When W2SeS2Te (space group Cm) (+0.5% uniaxial strain along [001]) is calculated with BEEF-vdW, the calculated smallest direct gap is 0.615 eV.
When the potassium mercury telluride K2HgTe2 (space group I4/mmm) is calculated with evGW0@r2SCAN, the calculated smallest direct gap is 3.522 eV and the median energy of the optical transitions is 6.616 eV.